DFT results

1. BiCuCl4 (space group C2/m): PBE+D3(BJ) density 4.547 g/cc, nearest-neighbor distance averaged over all atoms 2.623 Å, cell parameter a 11.90 Å, b-axis length 3.826 Å, lattice constant c 6.695 Å, interaxial angle β in the conventional cell 96.77 deg
2. Ba2RuSnO6 (space group P4/mmm): PBE density 7.052 g/cc, nearest-neighbor distance averaged over all atoms 2.208 Å, cell parameter a 4.086 Å, lattice constant c 8.328 Å, average of the 6 shortest interatomic distances from the Ru site 2.043 Å